DFT results

Crystal; Symmetry; Case; Method; Calculated band gap [eV]
HfSSe; P3m1; -; DFT-LDA; 0.40
orthorhombic indium aluminum nitride In2AlN3; Cmc21, No. 36; 5 GPa; HSE06@PBE; 1.60
cubic CsPbBr3; -; -; GW (G0W0 from LDA); 2.70
trigonal Zn3CS; P3m1, No. 156; -; GGA-PBEsol; 0.00
BiSbS3; C2; +3% biaxial strain in the (001) plane; optB88-vdW; 0.94
Ga2Al2As3Sb; Pm; -; HSE; 1.35
orthorhombic ordered Ge0.25Si0.75; Pmm2, No. 25; -; GGA-PBE; 0.47
Hf3SnS8; P-3m1; +2% biaxial strain in the (0001) plane; PBE+D3(BJ); 0.90
MgCdS2; R-3m; -; GGA-PBE; 1.37
orthorhombic ruthenium niobium oxide RuNbO4; Cmmm, No. 65; -; PW91; 0.00
trigonal calcium cadmium zinc selenide CaCdZnSe3; P3m1, No. 156; -; HSE06@PBE; 1.84
monoclinic Ga2Al2N3P; Cm, No. 8; uniaxial strain ∥ [010]: +1.2%; GGA-PBE; 0.00
SnSi2O6; C2; at 4 GPa; PBE0@PBE; 6.11
trigonal InAlNAs; P3m1, No. 156; -; MS2; 0.00
orthorhombic lead zirconium oxide PbZrO3; Amm2, No. 38; -; GGA-PBE; 2.63
monoclinic palladium nickel silicide PdNiSi2; P21/m, No. 11; (001) biaxial strain, ε = +3%; GGA-PBE; 0.00